First-principles data

C6H6ClN5 [P21] by DFT-HSE06 → calculated Eg 3.93 eV
actinium oxychloride (AcOCl) [P4/nmm] by DFT-r2SCAN → compression modulus 71 GPa
La2NiPd3As4 [P-4m2] by DFT-r2SCAN → mean Bader effective charge QB of La 1.63 e, mean Bader effective charge QB of Ni -0.07 e, mean Bader effective charge QB of Pd -0.47 e, mean Bader effective charge QB of As -0.44 e
MgAu6Zn12 [R-3] by DFT-r2SCAN → DOS(EF) (with SOC) 0.24 per eV per atom
KPaWO6 [Imma] by DFT-r2SCAN → volume per atom 17.6 Å3/atom
NaAg2PtCl8 [P2/m] by r2SCAN+rVV10 → Vzz(Na) 0.56 ×10²¹ V/m², Na-site field-gradient asymmetry parameter 0.41, Na quadrupolar coupling constant CQ (absolute value) 1.41 MHz, highest Na NQR frequency 0.727 MHz, Vzz(Ag) -3.87 ×10²¹ V/m², Ag-site field-gradient asymmetry parameter 0.09
ordered SrIr2Sn1.5Ge0.5 [P-4m2] by DFT-r2SCAN → imaginary part of the interband dielectric function at 3 eV 8.3, imaginary part of the interband dielectric function at 5 eV 5.8
RbCoIrCl6 [C2] by r2SCAN+U+rVV10 → magnetic moment per atom 0.33 μ_B/atom
Li3TlZn4F12 [Im-3] by DFT-r2SCAN → energy spacing of the two uppermost valence bands 1.12 eV
K3LuGe2O7 [P63/mmc] by r2SCAN shifted to the HSE06 gap → direct absorption edge (α = 1 μm⁻¹) 5.12 eV, calculated energy difference ΔE (absorption onset minus band gap) 0.28 eV, direct absorption edge (α = 10 μm⁻¹) 6.45 eV, optical absorption coefficient for vertical transitions at a wavelength of 589 nm 0.00 per μm, photovoltaic efficiency limit of a 0.5 μm film from direct optical transitions 0.0 %
rubidium acetylide (Rb2C2) [Pnma] by DFT-r2SCAN → G-modulus 7.9 GPa, Young's modulus 20.8 GPa, ν 0.32, ρ_calc 2.98 g cm⁻³, B 19.6 GPa, A^U 0.25
Zr3PdPtAuZn3 [P-6] by DFT-r2SCAN (remark: metallic, and in good metals electrons carry most of the heat) → bulk modulus divided by modulus of rigidity 3.11, longitudinal sound velocity vL 4.48 km/s, shear sound velocity 2.13 km/s, Debye sound velocity vD 2.39 km/s, θ_Debye 274 K, lower limit of lattice thermal conductivity 0.72 W/m-K